compound	symmetry	theory	result	measured
trigonal Se	P3221	PBE+D3(BJ)	calculated density 5.367 g/cc; average nearest-neighbor distance ⟨d_NN⟩ 2.445 angstrom; unit cell dimension a 4.060 angstrom; unit-cell edge length c 5.135 angstrom; shortest Se nearest-neighbor distance 2.445 angstrom	density 4.82 g/cm³ (298 K), a = 4.364, c = 4.959 Å (grey, hexagonal (A8), 293 K)
NiPdSn₈	C222	GGA-PBEsol	calculated density 8.089 g/cc; average nearest-neighbor distance ⟨d_NN⟩ 2.705 angstrom; unit cell dimension a 6.336 angstrom; unit-cell edge length b 11.41 angstrom; unit-cell edge length c 6.328 angstrom; mean distance between the palladium site and the 8 closest atoms 2.788 angstrom	-
WN	P63/mmc	GGA-PBEsol	calculated density 16.52 g/cc; average nearest-neighbor distance ⟨d_NN⟩ 2.175 angstrom; unit cell dimension a 2.825 angstrom; unit-cell edge length c 5.756 angstrom; mean distance between the tungsten site and the 6 closest atoms 2.175 angstrom	WN (phase not stated): density 15940 kg/m³
RuNi₃Si₈	C2/m	GGA-PBEsol	calculated density 5.174 g/cc; average nearest-neighbor distance ⟨d_NN⟩ 2.338 angstrom; unit cell dimension a 12.82 angstrom; unit-cell edge length b 3.821 angstrom; unit-cell edge length c 6.677 angstrom; β angle of the conventional unit cell 99.94 deg	-